Calculated properties

Sb-doped Si3Ge (P-4m2, 1.5×10²¹ cm⁻³, 4.17% of Si sites substituted), ordered alloy, periodic array of neutral dopants, site beside 2 Si and 2 Ge, at the undoped r2SCAN lattice, site symmetry mm2, no spin-orbit coupling by LAK on r²SCAN geometries (remark: the same calculation in HSE06 missed its lab check; another form is close in energy, and other methods may prefer it) -> calculated change in the band gap on doping (between the host-like band edges) -0.031 eV
host In-O bond close to the interface of an amorphous Al2O3 film on amorphous In3GaZn2O8, 1.7 Å into the amorphous In3GaZn2O8 from interface 1, total charge 0, reaction: In-O + H2 → In-H + H-O by RPBE (remark: one path at one site in one model; may include a change elsewhere in the stack; no saddle lies above both ends; not checked against measurements) -> energy of the transition state relative to the neutral site alone and H2 in the gas 1.82 eV
polar orthorhombic (Pca21) HfO2 with La on 6.25% of the cation sites, Ce on 3.12% of the cation sites and compensating vacancies on 1.56% of the O sites, stress-free, one quasi-random Hf29La2CeO63 cell, single domain, axis 1 the long one and 3 along the polarization as counted from fluorite by r²SCAN (remark: not checked against measurements) -> piezoelectric constant d33 -2.1 pm/V, piezoelectric constant d31 -3.7 pm/V, piezoelectric constant d32 -1.8 pm/V, piezoelectric constant d15 -4.1 pm/V, piezoelectric constant d24 6.7 pm/V, piezoelectric constant d33,f of a clamped film (along c) -3.77 pm/V
gas-phase dipolar dissociation e⁻ + Mo(C2H4)(CO) → Mo(CO)⁻ + C2H4⁺ + e⁻ by B2GP-PLYP-D3(BJ)//ωB97X-D3(BJ) (remark: not checked against measurements; a ground state's spin is unsure) -> thermochemical threshold energy at 0 K 11.18 eV